First-principles data

Task: estimate the LAK on r²SCAN geometries result for an O atom (bonded to 3 In; 2.66 Å from the defect) at interstitial H (charge +1; as a hydroxyl; nearest metals In at 2.6 Å, In at 2.7 Å, In at 2.7 Å, Zn at 2.7 Å and Zn at 3.6 Å) in InGaZnO4 (amorphous, low density, 5.24 g/cm³) (remark: such values missed their lab check; a learned potential made the glass).
Answer: ¹⁷O quadrupolar coupling constant C_Q -4.44 MHz